First-principles data

## amorphous SiO2 with 4.1 OH per nm², reaction CH3O3S* + H2O → MeSO3H + OH* at a full inhibitor layer of methanesulfonic acid (bound by MeSO3H + OH* → CH3SO3* + H2O; 3.4 per nm²), 1.45 nm² cell, gas at 10 Pa
transition-state theory on ωB97M-V//r²SCAN+rVV10 results
remark: r2SCAN+rVV10 missed its lab check on layers' densities and losses; one patch of a glass that a learned potential made; the loss may only thin the layer; the slab has a lower form
log10 of the net rate per site in s⁻¹ at 150 °C, ignoring competing reactions: -4.6
log10 of the net rate per site in s⁻¹ at 250 °C, ignoring competing reactions: -3.8
log10 of the net rate per site in s⁻¹ at 350 °C, ignoring competing reactions: -3.2
log10 of the net rate per site in s⁻¹ at 450 °C, ignoring competing reactions: -2.7

## Mo(C<sub>6</sub>H<sub>6</sub>)* on a-Al<sub>2</sub>O<sub>3</sub> (7.2 OH/nm², formed via Mo(C<sub>6</sub>H<sub>6</sub>)<sub>2</sub> → Mo(C<sub>6</sub>H<sub>6</sub>)* + C<sub>6</sub>H<sub>6</sub>), reaction Mo(C6H6)* + H2 → MoH(C6H6)* + H* (with that H on an atom that held the fragment), 1.11 nm² periodic slab, gas held at 10 Pa
transition-state theory on rev-vdW-DF2//r²SCAN+rVV10 results
remark: not checked against measurements; a lower path may exist; one patch of a glass that a learned potential made; the precursor's own reaction is doubtful; the product can fall back, so it assumes a further step that takes 1 s; the saddle may be that of another motion; the slab has a lower form; with estimated vibrations
log10 of the net rate per site in s⁻¹ at 150 °C, ignoring competing reactions: -21.7
log10 of the net rate per site in s⁻¹ at 250 °C, ignoring competing reactions: -19.7
log10 of the net rate per site in s⁻¹ at 350 °C, ignoring competing reactions: -18.4
log10 of the net rate per site in s⁻¹ at 450 °C, ignoring competing reactions: -17.4